{"compound": "Al on Ga's site with added F near the interface of amorphous SiO2 on amorphous InGaZnO4 (model 2)", "system": "distance from interface 1 into the amorphous InGaZnO4: 6.4 Å", "method": "DFT (r2SCAN)", "remark": "one site in one model; the passivant doesn't stay bonded at the defect; not checked against measurements", "binding energy of F relative to a free F atom (positive if bound), Fermi level at midgap of amorphous InGaZnO4 [eV]": 2.80, "energy required to remove the F atom to a free atom, with the Fermi level at the CBM of amorphous InGaZnO4 [eV]": 3.55}
{"compound": "CHOH adsorbed on the Mo(110) surface precovered with 2.7 × 10^14 CH2CHCH2/cm²", "system": "cell cross-section 1.12 nm^2", "method": "rev-vdW-DF2", "remark": "this method missed its lab check on clean surfaces; an adsorbed state may be short-lived", "formation energy E_f with respect to gaseous CH4, H2O and H2 [eV]": 1.13, "ΔE_ads relative to the clean surface (positive = weaker adsorption) [eV]": 0.17}
{"compound": "an isolated pair of neutral Ag and Cd atoms", "system": "lowest electronic state found", "method": "scalar-relativistic r²SCAN", "highest occupied one-electron energy level at an internuclear separation of 2.4 Å [eV]": -4.21, "highest occupied one-electron energy level at an internuclear separation of 2.6 Å [eV]": -4.28}
{"compound": "C:Hf0.5Zr0.5O2 in the antipolar Pbca phase, 12.5 cation% C", "system": "zero stress, one Hf14Zr14C4O64 special quasirandom structure (SQS)", "method": "DFT-PBEsol", "remark": "not checked against measurements", "shortest pseudocubic lattice parameter [angstrom]": 5.018, "intermediate edge length of the pseudocubic cell [angstrom]": 5.094, "longest cell edge in the pseudocubic setting [angstrom]": 5.240}
{"compound": "bixbyite In2O3", "space_group": "Ia-3", "system": "Mn on In's site, on the 24d site with 6 O neighbours at a mean 2.19 Å", "method": "DD-RSH-CAM", "nearest-neighbour Mn–O distance, charge state 0 [angstrom]": 1.93, "manganese displacement from the lattice site in the 0 charge state [angstrom]": 0.09}
{"compound": "F_Pt in the outermost atomic layer of Pt(111)", "system": "structural relaxation displaces fluorine from the site", "method": "rev-vdW-DF2", "height of F relative to the top atomic plane of the clean surface [angstrom]": 1.37, "distance of F from the ideal lattice position [angstrom]": 2.29, "minimum F–Pt interatomic distance [angstrom]": 2.14, "partial charge on F from Bader analysis [e]": -0.55, "maximum displacement of the host atoms [angstrom]": 0.12}
{"compound": "Zn(C2H5)(acac) adsorbed on Ni(111)", "system": "acac: acetylacetonate", "method": "rev-vdW-DF2", "remark": "some starts fell apart, so it may be short-lived", "shortest interfacial Zn–Ni bond, adsorbate Zn to surface Ni [angstrom]": 2.46, "shortest interfacial C–Ni bond, adsorbate C to surface Ni [angstrom]": 2.00, "shortest interfacial O–Ni bond, adsorbate O to surface Ni [angstrom]": 1.99, "d_Zn–C of the adsorbed species [angstrom]": 1.98, "longest intra-adsorbate C-C bond length [angstrom]": 1.52, "longest C-O bond length in the adsorbate [angstrom]": 1.37}
{"compound": "Ir(MeCp)(cod) adsorbed on Ir(111) precovered with 0.6 (MeCp) per nm²", "system": "1.61 nm² cell, cod: 1,5-cyclooctadiene", "method": "optB88-vdW//rev-vdW-DF2", "remark": "the same calculation in rev-vdW-DF2 missed its lab check on clean surfaces; it binds differently on the clean surface", "ΔE_ads relative to the clean surface (positive = weaker adsorption) [eV]": 0.01}
{"compound": "gaseous Mo(CO)4(PMe3)⁺", "system": "doublet, cation of: tetracarbonyl(trimethylphosphine)molybdenum", "method": "ωB97X-D3(BJ)", "energy of zero-point vibrations [eV]": 4.036}
{"compound": "wurtzite ZnO", "space_group": "P63mc", "system": "Ag on Zn's site", "lab value": "ZnO (P63mc): defect level above the valence band 200 meV (for Ag, acceptor, on Zn site), defect level below the conduction band 0.23 eV (for Ag, acceptor)", "method": "hybrid DFT (HSE06)", "remark": "less sure for a partly filled d or f shell; the host's gap may be too narrow", "ε(+1/0) − E_v [eV]": 0.33, "E_c − ε(+1/0) [eV]": 2.21, "ε(0/-1) − E_v [eV]": 1.12, "E_c − ε(0/-1) [eV]": 1.42}
{"compound": "tungsten (W)", "space_group": "Im-3m, cubic", "system": "Zn_W at the unstable stacking fault along the 1/2[1-11] slip path on (110)", "method": "DFT (r2SCAN)", "Bader charge of Zn at the site nearest the fault plane [e]": -0.09, "distance between zinc and its closest atom, for Zn on the site nearest the fault plane [angstrom]": 2.727, "Bader charge of Zn far from the fault [e]": 0.00, "nearest-neighbor distance of Zn far from the fault [angstrom]": 2.764, "relaxation volume Ω_rel in the bulk-like region distant from the fault [Å3]": -1.7}
{"compound": "3-layer MoSe2 with AbA BcB CbC stacking", "system": "stacking written from the bottom layer up, anion sites capitalized", "method": "rev-vdW-DF2 with spin-orbit coupling", "remark": "not checked against measurements", "calculated electronic band gap [eV]": 1.0}
{"compound": "zircon-type hafnium orthosilicate", "system": "In_Hf", "method": "DD-RSH-CAM", "remark": "a lower state may be missing; a charge may not be stable; this method missed its lab check", "ε(0/-1) − E_v [eV]": 1.65, "E_c − ε(0/-1) [eV]": 7.22}
{"compound": "amorphous HfO2 with 6.7 OH/nm²", "system": "reaction O-H* + Ru(tmm)(CO)3 → O-Ru(CO)3(tmm·H)* (Ru(tmm)(CO)3 = tricarbonyl(trimethylenemethane)ruthenium) at a full inhibitor layer of ethanol (bound by EtOH + OH* → C2H5O* + H2O; 5.9 per nm²), less one molecule per cell,, 1.19 nm² supercell, gas pressure 10 Pa", "method": "transition-state theory on HSE06-D3(BJ)//r²SCAN+rVV10", "remark": "not checked against measurements; from a constrained structure, not a true saddle; one patch of a glass that a learned potential made; with estimated vibrations", "decadic logarithm of the rate coefficient in s⁻¹ for reaction out of the adsorbed state at 250 °C": -11.1}
{"compound": "silicon (Si)", "system": "As_Si–F_i center, charge +1, spin 1/2, about Cs symmetry, nucleus: Si with 1 F at 1.84 Å, 2 Si at 2.32 Å and 1 As at 2.40 Å, with the most spin", "method": "DD-PBE0 on HSE06 geometries", "remark": "this charge is never the stable one; probably depends on the cell's size", "Voronoi spin population of the atom [electrons]": 0.219}
{"compound": "RuO(OH)* → RuO2* + H* on Ru(0001)", "method": "rev-vdW-DF2", "remark": "this method missed its lab check", "energy barrier for the surface reaction from the adsorbed initial state [eV]": 0.99}
{"compound": "phosphorus substituted for nickel at the (011) twin boundary in MnP-structured NiSi", "system": "one solute per 0.66 nm² of boundary area", "method": "RPBE", "remark": "not checked against measurements", "Δ(2γ_int) per solute atom in the Rice-Wang model, solute at its most stable site on either fracture surface (negative = embrittling) [eV]": -1.65}
{"compound": "gaseous MoH6", "system": "name: molybdenum hexahydride", "method": "binary-encounter-Bethe (BEB) theory on Hartree-Fock orbitals with an ωB97M-V threshold", "remark": "not checked against measurements; Hartree-Fock's electronic state may differ from DFT's", "peak total electron-impact ionisation cross-section [Å²]": 8.31, "incident electron energy at maximum ionization cross section [eV]": 66}
{"compound": "clean amorphous InGaZnO4 surface", "system": "Al atom (bonded to 2 C and Cl, and to O of the surface) of intact adsorbed AlMe2Cl, adsorbed at a surface density of 0.86 × 10¹⁴ per cm²", "method": "HSE06 ΔSCF on r²SCAN+rVV10 geometries", "remark": "its lab check passed, but had no case like this; one small patch, and a learned potential made the glass; its calibration, in a metal, may not carry over; at best metastable, as a reacted form is lower", "Al 2p3/2 core-electron binding energy (CEBE) from the adsorbate-free substrate's vacuum level on a scale anchored to one measured line [eV]": 79.15}
{"compound": "bare α-quartz SiO2(0001), closed by siloxane bridges", "system": "etch step (*O)4Si + HF(g) + HF(g) → (*O)3SiF + *OH + HF(g) (HF breaking the Si-O back bond, with a second HF as the proton's relay), supercell cross-section 1.44 nm²", "method": "HSE06-D3(BJ)//r²SCAN+rVV10", "remark": "not checked against measurements", "co-adsorption energy of the two reactant molecules (negative if bound) [eV]": -0.60, "overall reaction energy (isolated reactants to isolated products) [eV]": -0.97, "ΔE_rxn from isolated reactants to adsorbed products (before desorption) [eV]": -0.58}
{"compound": "O vacancy–F complex near the amorphous Al2O3/bixbyite In2O3(001) interface", "system": "distance from interface 1 into the amorphous Al2O3: 1.2 Å", "method": "HISS", "remark": "one site in one model; shallow levels aren't counted", "stable net charge for E_F anywhere between E_v and E_c of bixbyite In2O3 [e]": 1}
{"compound": "intermetallic Al3Ir", "space_group": "P63/mmc, hexagonal", "system": "off-center substitutional Cl at the Al site, Al 4f site", "method": "DFT (r2SCAN)", "remark": "the lattice has imaginary phonons in one or more functionals; a host atom left its site as it relaxed; may depend on the cell's size", "defect relaxation volume (192-site supercell) [Å3]": 10.6, "separation between the defect atom and its nearest Al neighbour [angstrom]": 2.30, "off-centre displacement of the Cl defect atom from its site [angstrom]": 1.34, "Bader net charge of the chlorine atom forming the defect [e]": -0.96}
{"compound": "bare AlN(10-10)", "system": "band of the Mo-O stretch of O bonded to Al and Mo (mixed with the Al-O stretch of O bonded to Al and Mo; one mode per cell) at the reacting site after the step MoO2Cl2 → MoO2Cl* + Cl*, supercell cross-section 0.9 nm²", "method": "r²SCAN+rVV10", "remark": "not checked against measurements; the product may have lower forms", "infrared intensity I_⊥ (per cell, field perpendicular to the surface plane) [km/mol]": 0.1}
{"compound": "indium gallium oxide (amorphous, 1 In per 1 Ga)", "system": "O atom (of those within 4 Å) whose 1s level changes most at interstitial H (charge -1)", "method": "LAK ΔSCF on r²SCAN geometries", "remark": "not checked against measurements; a learned potential made the glass; without the cell's charged background, about 0.2 eV higher per unit of positive charge; some sites include a lasting rearrangement of the glass; most sites probably have a lower form", "mean O 1s core-level binding-energy shift over 16 sites (relative to the O mean in the defect-free film) [eV]": -0.20, "lowest of 16 site-resolved oxygen 1s binding-energy shifts, with the oxygen mean in the defect-free film taken as zero [eV]": -0.81, "XPS binding-energy shift of O 1s from the oxygen average in the defect-free film (highest value among 16 sites) [eV]": 0.59, "site-averaged oxygen 1s core-electron binding energy shift (ΔCEBE) for the 5 sites bonded to 2 indium and 1 gallium atoms, relative to the oxygen mean in the defect-free film [eV]": -0.44, "site-averaged oxygen 1s core-electron binding energy shift (ΔCEBE) for the 6 sites bonded to 1 indium and 2 gallium atoms, relative to the oxygen mean in the defect-free film [eV]": -0.01}
{"compound": "reaction AsH2I(g) + e⁻ → AsHI(g) + H⁻(g)", "method": "B2GP-PLYP-D3(BJ)//ωB97X-D3(BJ)", "remark": "not checked against measurements", "thermochemical threshold E_th(0 K) [eV]": 2.32}
{"compound": "gas-phase reaction Zr(CH3O)(MeCp)2(CH3) → Zr(MeCp)2(CH3) + CH3O", "method": "a collision-limit estimate on PBE0-D3(BJ) with Lindemann falloff", "remark": "not checked against measurements", "log₁₀ k_ub (s⁻¹), upper bound at T = 300 °C and p(N2) = 100 Pa": -17.2}
{"compound": "bare (111)-oriented rhodium surface", "system": "surface Rh atom (bonded to 9 Rh, and to C of the adsorbate; 0.1 Å above the adsorbate-free surface's top heavy atom; one of 5 alike) beside the adsorbed product of the step Ru(dmbd)(CO)3 → Ru(dmbd)(CO)2* + CO* (dmbd = 2,3-dimethylbutadiene), adsorbed at a surface density of 1.01 × 10¹⁴ per cm²", "method": "r²SCAN on r²SCAN+rVV10 geometries", "remark": "the product may have lower forms", "atoms-in-molecules (AIM) charge on Rh in the ground state [e]": 0.04, "atoms-in-molecules (AIM) charge on Rh with the core vacancy present and its charge counted [e]": -0.08, "initial-state Rh 3d5/2 CLS range over like atoms (max − min) [eV]": 0.32}
{"compound": "amorphous Ga-Zn oxide (Ga:Zn = 1:5)", "system": "H atom (of a hydroxyl; nearest O at 0.970 and 2.76 Å; its O has Zn at 1.98 Å (which has 4 O), Zn at 2.02 Å (4 O), Zn at 2.06 Å (4 O)) at interstitial H (charge -1; as a hydroxyl; nearest metals Zn at 2.5 Å, Zn at 2.5 Å, Zn at 2.6 Å, Zn at 2.6 Å and Zn at 3.1 Å)", "method": "DFT (r2SCAN)", "remark": "such values missed their lab check, which had only other elements; a learned potential made the glass; metals trap two of the electrons, and in HSE06 such forms are almost never as stable as charge +1; includes a lasting rearrangement of the glass", "C_Q(²H) [MHz]": 0.287, "η_Q": 0.01}
{"compound": "intermetallic PtAl", "space_group": "P213, cubic", "system": "free-standing (100) slab, 0.98 nm thick,, 8 atomic planes, top and bottom Al/Pt-terminated and truncated 0.92 Å above the next Al/Pt plane", "method": "DFT (r2SCAN)", "remark": "this method missed its lab check on elements' work functions", "work function Φ [eV]": 4.53}
{"compound": "Ga(CH3)3 + Si2H6 → Ga(SiH3)(CH3)2 + SiH3CH3 (silylation, gas phase)", "method": "transition-state theory with Eckart tunneling on PBE0-D3(BJ)//ωB97X-D3(BJ)", "remark": "not checked against measurements", "decadic logarithm of the reaction rate constant in cm³ per molecule per second at 100 °C in the high-pressure limit": -32.5, "decadic logarithm of the reaction rate constant in cm³ per molecule per second at 200 °C in the high-pressure limit": -28.8, "decadic logarithm of the reaction rate constant in cm³ per molecule per second at 300 °C in the high-pressure limit": -26.3, "decadic logarithm of the reaction rate constant in cm³ per molecule per second at 400 °C in the high-pressure limit": -24.5}
{"compound": "purple gold (AuAl2)", "space_group": "Fm-3m, cubic", "system": "fluorine trapped by the gold vacancy", "method": "r²SCAN+rVV10 on rescaled r²SCAN geometries", "remark": "not checked against measurements", "base-10 logarithm of the number of vacancies per host atom needed to bind half of the fluorine atoms at 100 °C": -26.2, "base-10 logarithm of the number of vacancies per host atom needed to bind half of the fluorine atoms at 400 °C": -14.6, "base-10 logarithm of the number of vacancies per host atom needed to bind half of the fluorine atoms at 800 °C": -9.2}
{"compound": "interstitial O2 molecule in amorphous In-Ga-Zn oxide (In:Ga:Zn = 1:1:2)", "system": "at the edge of a void, where it stays an S = 1 O2 molecule at net charge 0, neither O attached to a metal atom", "method": "hybrid DFT (HSE06)", "remark": "a learned potential made the glass; not checked against measurements, and a related check on crystals missed; one site in one model; includes a lasting rearrangement of the glass", "E_c − ε(0/-2) [eV]": 0.94, "E_c − ε(0/-1) [eV]": 0.78, "E_c − ε(-1/-2) [eV]": 1.09}